First-principles data

The reaction [C4H10O3P]H* + HfI4 → [C4H10O3P]HfI3* + HI at a full inhibitor layer of butylphosphonic acid (bound by BuPO3H2 + OH* → PC4H10O3* + H2O; 3.3 per nm²) on amorphous HfO₂ film surface with an areal OH density of 6.7/nm² (supercell area 1.19 nm², p_gas = 10 Pa) was studied in transition-state theory on HSE06-D3(BJ)//r2SCAN+rVV10 (remark: not checked against measurements; one patch of a glass that a learned potential made; with estimated vibrations), where its log10 of the first-order rate constant for desorption of the gaseous product in s⁻¹ at 250 °C equals 9.2.
The reaction Ru(EtCp)2 → C14H17Ru* + H* (by C-H scission; Ru(EtCp)2 = bis(ethylcyclopentadienyl)ruthenium) at a full inhibitor layer of (dimethylamino)trimethylsilane (bound by SiMe3(NMe2) → SiC5H14N* + ½ H2; 2.2 per nm²) on Ru(101̄0) (clean surface) (0.92 nm² supercell) was studied in r2SCAN+rVV10 (remark: r2SCAN+rVV10's magnetism here may be an artefact), where its net Bader charge of the reacting C atom at the TS equals -0.17 e and its net Bader charge of the reacting H atom at the TS equals -0.06 e.
The reaction [C3H3N2]* + Ru(tmm)(CO)3 → [C3H3N2]Ru(tmm)(CO)2* + CO (Ru(tmm)(CO)3 = tricarbonyl(trimethylenemethane)ruthenium) at a full inhibitor layer of imidazole (bound by imidazole → C3H3N2* + ½ H2; 6.1 per nm²), less one molecule per cell, on Cu(111) (clean surface) (1.48 nm² supercell) was studied in r2SCAN+rVV10 (remark: not checked against measurements; a higher saddle may lie on the way; a spectator ligand has slipped on or left its metal; an unconfirmed saddle), where its energy of the transition state with respect to the separated reactants equals 1.80 eV and its transition-state energy relative to the adsorbed state equals 2.40 eV.
Within optB88-vdW//r2SCAN+rVV10, the reaction Ru(cymene)(chd) → Ru(chd)* + cymene* (Ru(cymene)(chd) = (1,3-cyclohexadiene)(p-cymene)ruthenium) at a full inhibitor layer of acetylacetone (enol) (bound by Hacac → C5H7O2* + ½ H2; 3.4 per nm²), less one molecule per cell, on clean TiN(100) (1.78 nm² supercell) (remark: not checked against measurements; from a constrained structure, not a true saddle; its electronic state is in doubt) is found to have a transition-state energy relative to the adsorbed state of 5.21 eV.
Within r2SCAN+rVV10, the reaction N-H* + RuCp2 → N-Ru(C5H5)* + CpH (RuCp2 = bis(cyclopentadienyl)ruthenium) on α-cristobalite SiO2(101) with 4.9 NH2 per nm² (1.63 nm² cell) (remark: not checked against measurements; the slab has a lower form; the surface is metastable, as it has a lower form) is found to have a reaction energy before product desorption, relative to the separated reactants of 1.02 eV, an E(separated products) − E(separated reactants) of 2.28 eV and a gaseous product desorption energy of 1.26 eV.
The reaction Si2Cl6 → Si2Cl5* + Cl* at a full inhibitor layer of butanethiol (bound by BuSH → C4H9S* + ½ H2; 6.1 per nm²) on W(110) (clean surface) (supercell area 1.48 nm², p_gas = 10 Pa) was studied in transition-state theory on r2SCAN+rVV10 (remark: not checked against measurements; from a constrained structure, not a true saddle; the inhibitors move aside, over an unknown barrier; with estimated vibrations), where its log10 of the pre-exponential factor for the reaction from the adsorbed state in s⁻¹ at 400 °C equals 12.4 and its log10 of the surface reaction rate constant relative to the adsorbed state, k in s⁻¹, T = 400 °C equals -38.9.
MoCl5 adsorbed on a full inhibitor layer of FC6H4NH2 (bound by FC6H4NH2 + OH* → C6H5NF* + H2O; 3.6 per nm²), less one molecule per cell, on amorphous Al₂O₃ film surface with an areal OH density of 7.2/nm² (supercell area 1.11 nm², p_gas = 10 Pa) was studied in transition-state theory on optB88-vdW//r2SCAN+rVV10 (remark: not checked against measurements; one patch of a glass that a learned potential made; the slab has a lower form; with estimated vibrations), where its log10(θ) at adsorption-desorption equilibrium for the intact molecule, 400 °C, reactions ignored equals -6.3.
Within transition-state theory on r2SCAN+rVV10, bis(cyclopentadienyl)ruthenium adsorbed on β-Si₃N₄(0001) surface with 6.0 Cl atoms and 6.0 NH groups per nm² (1.50 nm² supercell) (remark: not checked against measurements) is found to have an Arrhenius desorption activation energy of the intact molecule at 250 °C of 0.33 eV, a log10 of the prefactor of molecular desorption in s⁻¹ at 250 °C of 16.2, a lg(k_des/s⁻¹), molecular desorption, T = 150 °C of 12.2 and a lg(k_des/s⁻¹), molecular desorption, T = 250 °C of 13.0.